## cubic beryllium telluride (BeTe) [F$\bar{4}$3m], shear strain of +2.25% between the [110] and [001] directions
r2SCAN results
strain energy: 1.865 meV atom⁻¹
shear stress: 1.169 GPa

## wurtzite beryllium oxide [P6$_3$mc], uniaxial strain ε = +2% along [1$\bar{1}$00]
PBEsol results
strain energy: 3.289 meV atom⁻¹
uniaxial stress σ (positive in tension): 7.653 GPa

## LiNbO3-type zinc metatitanate [R3c], uniaxial strain ε = +1.6% along [1$\bar{1}$00]
PET-MAD-S 1.6 (machine-learned potential) results
strain energy: 1.851 meV atom⁻¹
uniaxial stress σ (positive in tension): 3.477 GPa

## chalcopyrite magnesium germanium phosphide, uniaxial strain ε = +0.8% along [001]
r²SCAN+D3(BJ) results
strain energy: 0.190 meV atom⁻¹
uniaxial stress σ (positive in tension): 0.355 GPa

## orthorhombic Al3 N4 Sc1 [Amm2], -1% isotropic strain within the (010) plane
PET-MAD-S 1.6 (machine-learned potential) results
strain energy: 2.648 meV atom⁻¹
mean in-plane stress σ$_∥$ (positive = tensile): -3.705 GPa

## tetragonal Al1 Ga2 P3 [I$\bar{4}$m2], +1.5% isotropic strain within the (001) plane
PBEsol results
strain energy: 3.608 meV atom⁻¹
mean in-plane stress σ$_∥$ (positive = tensile): 1.946 GPa

## CdIn2SiO6 [R3], +2.25% biaxial strain in the (0001) plane, other dimensions held
PBEsol results
strain energy: 15.99 meV atom⁻¹
mean in-plane stress σ$_∥$ (positive = tensile): 9.434 GPa

## tetragonal O5 S1 Sc2 Sr3 [P4/mmm], (001) biaxial strain, ε$_∥$ = +2.25%, ε$_⊥$ = 0
AM05 results
strain energy: 13.62 meV atom⁻¹
mean in-plane stress σ$_∥$ (positive = tensile): 5.757 GPa

## 2H-tungsten diselenide, uniaxial strain ε = -1% along [11$\bar{2}$0]
GFN1-xTB (tight binding) results
strain energy: 1.073 meV atom⁻¹
uniaxial stress σ (positive in tension): -1.860 GPa

## trigonal Cu2 Ni1 [P$\bar{3}$m1], uniaxial strain ε = +1.5% along [11$\bar{2}$0]
MEAM (force field) results
strain energy: 1.296 meV atom⁻¹
uniaxial stress σ (positive in tension): 2.332 GPa

## chalcopyrite silver gallium selenide, uniaxial strain ∥ [110]: +2.4%, transverse dimensions constant
r2SCAN results
strain energy: 3.906 meV atom⁻¹
uniaxial stress σ (positive in tension): 2.053 GPa

## monoclinic Cs2 Mo1 O2 S2 [C2/c], (001) biaxial strain, ε$_∥$ = -3.6%, ε$_⊥$ = 0
PBEsol results
strain energy: 10.22 meV atom⁻¹
mean in-plane stress σ$_∥$ (positive = tensile): -1.815 GPa

## L12 Ni$_3$In, uniaxial strain ∥ [001]: +2.4%, transverse dimensions constant
MACE-MPA-0 (machine-learned potential) results
strain energy: 4.750 meV atom⁻¹
uniaxial stress σ (positive in tension): 4.692 GPa

## rhombohedral Mg2 S1 Se1 [R$\bar{3}$m], -2% isotropic strain within the (0001) plane
MACE-MPA-0 (machine-learned potential) results
strain energy: 7.504 meV atom⁻¹
mean in-plane stress σ$_∥$ (positive = tensile): -3.252 GPa

## monoclinic Ag2 Ga2 S3 Te1 [C2], +1.5% isotropic strain within the (001) plane
r2SCAN results
strain energy: 2.241 meV atom⁻¹
mean in-plane stress σ$_∥$ (positive = tensile): 1.022 GPa

## trigonal magnesium orthosilicate (Mg$_2$SiO$_4$) [P$\bar{3}$m1], +1.5% isotropic strain within the (0001) plane
rigid-ion Morse (force field) results
strain energy: 2.968 meV atom⁻¹
mean in-plane stress σ$_∥$ (positive = tensile): 2.843 GPa

## Mg2La2Pd [I4/mmm], +3% biaxial strain in the (001) plane
BEEF-vdW results
strain energy: 8.481 meV atom⁻¹
mean in-plane stress σ$_∥$ (positive = tensile): 1.383 GPa

## orthorhombic As4 Ga1 In4 P1 [Imm2], uniaxial strain ε = -1.6% along [010]
r2SCAN results
strain energy: 1.916 meV atom⁻¹
uniaxial stress σ (positive in tension): -1.446 GPa

## gallium nitride (GaN), uniaxial strain ε = -2.4% along [1$\bar{1}$00]
PET-MAD-S 1.6 (machine-learned potential) results
strain energy: 6.122 meV atom⁻¹
uniaxial stress σ (positive in tension): -7.093 GPa

## tetragonal Ca1 S2 Sn1 [P4/mmm], -3% isotropic strain within the (001) plane
HSE06 results
strain energy: 23.20 meV atom⁻¹
mean in-plane stress σ$_∥$ (positive = tensile): -5.444 GPa

## trigonal Al4 In2 P3 Sb3 [P3m1], -2% isotropic strain within the (11$\bar{2}$0) plane
PBEsol results
strain energy: 7.663 meV atom⁻¹
mean in-plane stress σ$_∥$ (positive = tensile): -2.337 GPa

## hafnon (hafnium silicate), uniaxial strain ε = +0.5% along [001]
SCAN+rVV10 results
strain energy: 0.292 meV atom⁻¹
uniaxial stress σ (positive in tension): 2.005 GPa

## orthorhombic Al1 In1 N2 [Pmn2$_1$], uniaxial strain ε = -1.6% along [010]
PBEsol results
strain energy: 2.449 meV atom⁻¹
uniaxial stress σ (positive in tension): -3.696 GPa

## hexagonal Ge1 Sn1 [P$\bar{6}$m2], uniaxial strain ε = +0.75% along [0001]
GFN1-xTB (tight binding) results
strain energy: 0.476 meV atom⁻¹
uniaxial stress σ (positive in tension): 0.697 GPa

## tetragonal yttrium oxytelluride (Y$_2$O$_2$Te) [I4/mmm], -1.6% isotropic strain within the (110) plane
PBEsol results
strain energy: 5.711 meV atom⁻¹
mean in-plane stress σ$_∥$ (positive = tensile): -3.031 GPa

## 4H-silicon carbide, -2.4% isotropic strain within the (0001) plane
GFN1-xTB (tight binding) results
strain energy: 20.84 meV atom⁻¹
mean in-plane stress σ$_∥$ (positive = tensile): -12.76 GPa

## orthorhombic Al1 As3 Ga3 P1 [Pmm2], +1% isotropic strain within the (001) plane
r²SCAN+D4 results
strain energy: 1.754 meV atom⁻¹
mean in-plane stress σ$_∥$ (positive = tensile): 1.266 GPa

## zinc telluride (ZnTe), uniaxial strain ε = +1.2% along [001]
PBEsol+D3(BJ) results
strain energy: 0.443 meV atom⁻¹
uniaxial stress σ (positive in tension): 0.451 GPa

## Cd3HgS2Te2 [P3m1], +1% uniaxial strain along [0001]
N12 results
strain energy: 0.441 meV atom⁻¹
uniaxial stress σ (positive in tension): 0.603 GPa

## orthorhombic Mg2 O3 Zn1 [Immm], uniaxial strain ∥ [001]: +1.6%, transverse dimensions constant
PBEsol results
strain energy: 1.928 meV atom⁻¹
uniaxial stress σ (positive in tension): 4.822 GPa

## tetragonal S1 Se3 Zn4 [I$\bar{4}$2m], uniaxial strain ε = +1% along [001]
r²SCAN+rVV10+SOC results
strain energy: 0.356 meV atom⁻¹
uniaxial stress σ (positive in tension): 0.533 GPa

## tetragonal B2 N1 P1 [P$\bar{4}$m2], +2.4% isotropic strain within the (110) plane
vdW-DF2 results
strain energy: 15.66 meV atom⁻¹
mean in-plane stress σ$_∥$ (positive = tensile): 11.29 GPa